First-principles data

With r2SCAN, quasi-harmonic to first order, we obtain for Al2Si2O7 (C2/c, monoclinic) a r2SCAN-calculated average linear thermal expansivity at T = 300 K of 2.1 ppm/K, a linear thermal expansivity α averaged from 300 K to 1000 K using the r2SCAN meta-GGA of 3.7 ppm/K, a r2SCAN-calculated mean Grüneisen constant at 300 K of 0.37, a (∂P/∂T)_V at 300 K (r2SCAN) of 0.87 MPa/K, a linear thermal expansion coefficient along the a axis at 300 K (r2SCAN) of 2.3 ppm/K and an axial thermal expansivity along b at T = 300 K from r²SCAN of 2.8 ppm/K.